DFT results

formula; space group; system; functional; result
Ru₂SiB₂; I4/mmm, no. 139; -; DFT (r2SCAN); compression modulus 301 GPa
defect chalcopyrite zinc indium telluride; -; -; r2SCAN+rVV10, averaged at 300 K; avg. m_h* 0.51 m₀
double perovskite strontium yttrium tantalate; -; -; DFT (r2SCAN); lattice contribution to the thermal conductivity at 300 K, maximized over direction (Boltzmann equation, r2SCAN functional) 3.33 W/(m·K)
In₄SnTe₇; Pmn2₁, no. 31; -; r2SCAN+rVV10; compression modulus 18 GPa
magnesium thioaluminate; P-3m1, no. 164; -; r2SCAN+rVV10; compression modulus 43 GPa
Ni₃Cu₄Zn; C2/m, no. 12; -; DFT (r2SCAN); compression modulus 179 GPa
CdZnSe₂; P-4m2, no. 115; temperature: 300, grain: 20, mass of: Se, mass: 32.1; Boltzmann equation in r2SCAN, with Se's mass set to 32.1; mean LTC at 300 K and 20 nm grain size from BTE calculations with the r2SCAN meta-GGA after changing one element's atomic mass 2.43 W/(m·K)
Sc₄In₂O; I4/mmm, no. 139; -; DFT (r2SCAN); E_f -1.26 eV/atom
ZnGaAsS; R3m; -; HSE06 with spin-orbit coupling where it matters, over all directions; electron effective mass 0.15 m₀
ZnAl₂GeN₄; I-42m, no. 121; -; DFT (r2SCAN); lattice contribution to the thermal conductivity at 300 K, maximized over direction (Boltzmann equation, r2SCAN functional) 81.85 W/(m·K)
HfTa3C4; R-3m; -; DFT (r2SCAN); "G 227 GPa; elastic modulus 550 GPa"
CaBe2Ge2-type SrPd₂Sb₂; -; -; DFT (r2SCAN); E_f -0.83 eV/atom